The reaction Si-O + HF → Si-F + H-O of one molecule with one Si-O bond in amorphous carbon-doped silicon oxide (SiCOH) with a methyl/Si molar ratio of one third (represented by Si30C10O55H30) (bond with the minimum transition-state energy among those sampled) was studied in rev-vdW-DF2 on r²SCAN+rVV10 geometries (remark: barely checked against measurements; the glass is a bond-switching model; probably about 0.2 eV too low, to judge by coupled cluster on molecules), where its activation barrier (from the molecule's lowest state beside the bond) equals 0.94 eV.
Within r²SCAN+rVV10//rev-vdW-DF2, the elementary step CH3OH* → CH3O* + H* on CH2CHCH2-covered Rh(111) with 3.0 preadsorbed CH2CHCH2 per nm² (cell cross-section 1.01 nm^2) (remark: not checked against measurements; the slab's lower magnetic state isn't used) is found to have a reaction energy (each species adsorbed separately) of -0.36 eV.
the gas-phase reaction ZnEt2 → ZnHEt + C2H4 was studied in transition-state theory on PBE0-D3(BJ) (remark: not checked against measurements), where its log10 of the high-pressure rate constant in s⁻¹ (200 °C) equals -8.2, its log10 of the high-pressure rate constant in s⁻¹ (300 °C) equals -4.5 and its log10 of the high-pressure rate constant in s⁻¹ (400 °C) equals -1.9.
A surface O atom (bonded to 2 Al, and to Ti of the adsorbate; accepting an H bond from O; 2.4 Å below the adsorbate-free surface's top heavy atom) beside intact adsorbed TiCl4 on am-Al2O3 with a surface OH concentration of 7.2 per nm² (coverage = 0.90/nm2) was studied in r²SCAN on r²SCAN+rVV10 geometries (remark: one small patch, and a learned potential made the glass; the surface is metastable, as it has a lower form), where its Bader charge of O (ground state) equals -1.58 e and its Bader charge of O (with the core hole, counting its charge) equals -0.92 e.
Within PBEsol, a rutile-type TiO2–ZrO2 superlattice with (001) interfaces (alternating 2 and 1 cation layers, zero stress, space group C2/c, ideal rutile axes with a ≤ b) (remark: the same calculation in r2SCAN+rVV10 missed its lab check; the rutile cell can't hold a distortion that may lower it; undoped rutile TiO2 comes out much too soft) is found to have a soft-mode frequency along a of 61 cm-1, a soft-mode frequency along b of 61 cm-1, a soft-mode frequency along c of 171 cm-1, a soft-mode share of the ionic permittivity along a of 0.26, a soft-mode share of the ionic permittivity along b of 0.26 and a soft-mode share of the ionic permittivity along c of 0.73.
Within HSE06-D3(BJ)//r²SCAN+rVV10, the reaction O-H* + Mo(NtBu)2(NMe2)2 → O-Mo(NtBu)(NHtBu)(NMe2)2* (Mo(NtBu)2(NMe2)2 = bis(tert-butylimido)bis(dimethylamido)molybdenum) on amorphous TiO2 with 4.1 OH per nm² (1.46 nm² cell) (remark: not checked against measurements; one patch of a glass that a learned potential made) is found to have a reaction energy (from the separated reactants to the adsorbed products) of -2.34 eV.
Within r²SCAN+rVV10, a surface Ir atom (bonded to 9 Ir, and to C of the adsorbate; 0.1 Å above the adsorbate-free surface's top heavy atom) beside reacted AlHMe2 (split into CH3Al (on Ir), H (on Ir) and CH3 (on Ir)) on pristine iridium (111) substrate (coverage = 0.98/nm2) (remark: other products may be lower) is found to have a shortest bond length Ir-Ir of 2.69 Å, a longest bond length Ir-Ir of 2.76 Å and a bond length Ir-C (to the adsorbate) of 2.12 Å.
an orthorhombic (Pca2_1) ZrO2(001) ferroelectric capacitor with Ta-terminated TaN(111) electrodes at zero bias (8-cation-layer film, NaCl-type TaN coherently strained to it, single domain, atomically abrupt interfaces, cubic fluorite as the polarization reference) was studied in r²SCAN+rVV10 (remark: not checked against measurements; an electrode reconstructed), where its out-of-plane zero-field polarization of the structure in the film's middle (counted from cubic fluorite) equals 61.8 μC/cm², its electric displacement field in the film's middle equals 63.3 μC/cm² and its out-of-plane strain in the film's middle (relative to the bulk at the same in-plane lattice) equals -0.4 %.